First-principles data

r2SCAN run on ZnC4H4SeS3 (P1, No. 1) (remark: doubtful) finished: direction-averaged hole mass mh (harmonic mean) = 2.459 m₀
LDA run on Au3NbS3Te (R3m) finished: direction-averaged hole mass mh (harmonic mean) = 0.467 m₀
r2SCAN run on LiHfIrSn (F-43m) finished: direction-averaged hole mass mh (harmonic mean) = 0.621 m₀
r2SCAN run on Rb4PdPtSe4 (C2/m, No. 12) (remark: doubtful) finished: direction-averaged hole mass mh (harmonic mean) = 1.569 m₀
MS2 run on CsRbCaCl4 (I4mm, No. 107) finished: direction-averaged hole mass mh (harmonic mean) = 3.091 m₀
r2SCAN run on KNaIn2I4 (P2/m) finished: direction-averaged hole mass mh (harmonic mean) = 0.802 m₀
PBEsol run on Cu2ZnSiS2Se2 (C2) finished: direction-averaged hole mass mh (harmonic mean) = 0.351 m₀, G_VRH = 33.54 GPa, Hill-averaged Young's modulus = 88.60 GPa, Poisson's ratio (Hill) = 0.321, vL (polycrystal) = 5.135 km/s
mBJ run on AgHgAsO4 (I-4, No. 82) finished: direction-averaged hole mass mh (harmonic mean) = 3.333 m₀